DFT results

Compound, Space group, Functional, Result
NiSbAsO6, "P-31c, No. 163", r²SCAN+U, Ni phonon band center 185 cm⁻¹; Sb phonon band center 243 cm⁻¹; As phonon band center 317 cm⁻¹; O phonon band center 508 cm⁻¹
SrCuSbOSe2, "P21/m, No. 11", r²SCAN, Sr phonon band center 120 cm⁻¹; Cu phonon band center 99 cm⁻¹; Sb phonon band center 116 cm⁻¹; O phonon band center 388 cm⁻¹; Se phonon band center 128 cm⁻¹
BaSr4S5, Immm, r²SCAN+rVV10, Ba phonon band center 100 cm⁻¹; Sr phonon band center 119 cm⁻¹; S phonon band center 197 cm⁻¹
RbBi2, "Fd-3m, No. 227", r²SCAN+rVV10, Rb phonon band center 71 cm⁻¹; Bi phonon band center 56 cm⁻¹
KOH·H2O, "P21/c, No. 14", r²SCAN, K phonon band center 119 cm⁻¹; O phonon band center 333 cm⁻¹; H phonon band center 1651 cm⁻¹
AgAlCr4S8, "F-43m, No. 216", r²SCAN, Ag phonon band center 100 cm⁻¹; Al phonon band center 306 cm⁻¹; Cr phonon band center 232 cm⁻¹; S phonon band center 275 cm⁻¹
LiAl2(OH)6Cl, "P63/mcm, No. 193", r²SCAN+rVV10, Li phonon band center 377 cm⁻¹; Al phonon band center 438 cm⁻¹; O phonon band center 499 cm⁻¹; H phonon band center 1649 cm⁻¹; Cl phonon band center 116 cm⁻¹
HgCd4Se5, R3m, r²SCAN+rVV10, Hg phonon band center 58 cm⁻¹; Cd phonon band center 99 cm⁻¹; Se phonon band center 146 cm⁻¹